CHCC(C)CC* → CCCC* + CHC* on Ru(10-11) | optB88-vdW//rev-vdW-DF2 (remark: not checked against measurements) | reaction energy relative to isolated adsorbed species, without coadsorbate interactions: -0.25 eV